With r²SCAN+D4, we obtain for cubic beryllium zinc telluride (Be3ZnTe4) (#215) (remark: doubtful: it includes the strain energy of another functional's geometry) a mixing energy relative to ZnTe and BeTe in the F-43m structure of 16.71 meV per atom.